[r²SCAN] Y3Pt8Cu in R3m: intraband plasma frequency = 4.04 eV, square root of the mean-square Fermi velocity = 4.74 ×10⁵ m/s, product of resistivity and mean free path = 15.1 ×10⁻¹⁶ Ω m², lowest Drude plasma frequency = 3.99 eV, maximum Drude plasma frequency = 4.14 eV, product of resistivity and electron mean free path along the most favourable axis = 15.0 ×10⁻¹⁶ Ω m²
[r²SCAN] La3MgZn in Cmcm: intraband plasma frequency = 2.46 eV, square root of the mean-square Fermi velocity = 3.08 ×10⁵ m/s, product of resistivity and mean free path = 26.8 ×10⁻¹⁶ Ω m², lowest Drude plasma frequency = 0.79 eV, maximum Drude plasma frequency = 2.97 eV, product of resistivity and electron mean free path along the most favourable axis = 18.7 ×10⁻¹⁶ Ω m²